First-principles data

wurtzite AlN (space group P63mc), Ca on Al's site next to Mg on Al's site, charge +1, spin 3/2, about Cs symmetry, nucleus: Mg with 4 N at 1.98 to 2.11 Å, part of the defect, 2.11 Å from the atom with the most spin
functional: DD-PBE0 on HSE06 geometries
remark: a state with opposed spins is lower; the ground state is unsure; the isotropic part lacks core polarization
isotropic HFCC of magnesium-25: 1.61 MHz
axial component b of the ²⁵Mg hyperfine tensor (A$_∥$ = A$_{iso}$ + 2b): -0.29 MHz

MgO (space group Fm-3m), Cu on Mg's site, charge 0, spin 1/2, about D4h symmetry, nucleus: Mg with 6 O at 2.06 to 2.11 Å, 4.22 Å from the atom with the most spin, mean of 4 alike
functional: HSE
remark: the isotropic part lacks core polarization
isotropic HFCC of magnesium-25: -0.43 MHz
axial component b of the ²⁵Mg hyperfine tensor (A$_∥$ = A$_{iso}$ + 2b): -0.12 MHz

ordered Hf$_{0.5}$Zr$_{0.5}$O$_2$ (space group Pc, No. 7), magnesium–tungsten defect pair (Mg$_{\mathrm{Hf}}$–W$_{\mathrm{Hf}}$), polar orthorhombic phase, Hf and Zr in alternate (001) planes, charge -1, spin 1/2, about C1 symmetry, nucleus: Mg with 6 O at 2.07 to 2.26 Å, part of the defect, 3.64 Å from the atom with the most spin
functional: r2SCAN on HSE06 geometries
remark: the isotropic part lacks core polarization
isotropic HFCC of magnesium-25: 0.00 MHz
axial component b of the ²⁵Mg hyperfine tensor (A$_∥$ = A$_{iso}$ + 2b): -0.09 MHz

theta-aluminium oxide, magnesium–vacancy defect pair (Mg$_{\mathrm{Al}}$–V$_{\mathrm{O}}$), charge 0, spin 1/2, on the O site with 3 Al at a mean 1.83 Å and the Al site with 6 O at a mean 1.93 Å, about C1 symmetry, nucleus: Mg with 5 O at 1.95 to 2.10 Å, part of the defect, 3.33 Å from the atom with the most spin
functional: PBEsol on HSE06 geometries
remark: this charge is never the stable one; the isotropic part lacks core polarization
isotropic HFCC of magnesium-25: -8.34 MHz
axial component b of the ²⁵Mg hyperfine tensor (A$_∥$ = A$_{iso}$ + 2b): -1.08 MHz